- BiAs2S4 (P1): r2SCAN+rVV10 ΔHf -0.2 eV atom⁻¹